DFT results

## copper germanium sulphide (Imm2), +1.2% axial strain in the [001] direction
DFT (PBEsol) results
volume: 18.0 Å³/atom

## Al2B3P5 (Imm2)
HSEsol results
calculated Eg: 0.82 eV

## YSc3O8 (Cm), under biaxial strain of +0.8% in the (010) plane
r2SCAN0 results
calculated smallest direct gap: 6.603 eV

## ordered ZnSe0.75Te0.25 (Pmm2)
DFT-LDA results
volume: 22.0 Å³/atom

## Hg2GeTe4 (I-4)
r2SCAN+SOC results
remark: doubtful: the gap is so narrow that the bands may be inverted
conduction-band effective mass: 0.04 m₀

## Cs5AuO2Te (P4/mmm)
hybrid DFT (HSE06) results
volume: 39.3 Å³/atom

## TaRhNi2 (I4/mmm)
MACE-MPA-0 (machine-learned potential) results
lowest q = 0 optical phonon frequency ν_opt (minus sign if imaginary): 111.5 cm⁻¹

## Cs2PdBr3Cl (Amm2)
DFT (PBEsol) results
lowest q = 0 optical phonon frequency ν_opt (minus sign if imaginary): 50.48 cm⁻¹
mean clamped-ion dielectric constant: 2.944
isotropically averaged refractive index n(λ → ∞): 1.716